Within r2SCAN, LaNiSiN (No. 129) is found to have an elastic shear modulus of 72.4 GPa, a modulus of elasticity of 187 GPa, a Poisson ratio (ν) of 0.29, a mass per unit volume of 6.53 g/cm3, an incompressibility K of 147 GPa and an A_U of 0.10.